First-principles data

purple gold (AuAl2) in Fm-3m, cubic, He bound to the Au vacancy, He next to 8 Al and 5 Au
functional: r2SCAN meta-GGA
shortest He-Al interatomic distance: 2.62 Å
shortest He-Au interatomic distance: 2.97 Å
offset of the helium atom from the closest occupied aluminum site (perfect-crystal position): 2.58 Å
distance from He to the nearest Au vacancy: 3.0 Å

RhAl in Pm-3m, interstitial He, most stable site, He next to 1 Al and 1 Rh
functional: r2SCAN meta-GGA
shortest He-Al interatomic distance: 1.52 Å
shortest He-Rh interatomic distance: 1.89 Å
He offset from the nearest ideal Al position: 1.03 Å